Simulation summary

adsorbed NiCl on NiSi(111) (mixed Ni/Si termination, Cl precoverage 6.9 nm⁻²), 1.16 nm² of surface per periodic cell by RPBE//rev-vdW-DF2 (remark: the same calculation in rev-vdW-DF2 missed its lab check on clean surfaces; the layer rearranges into a higher form than its reference, and a lower one may exist) -> formation energy relative to Ni(s), HCl(g) and H2(g) -0.36 eV, ΔE_ads relative to the clean surface (positive = weaker adsorption) 1.25 eV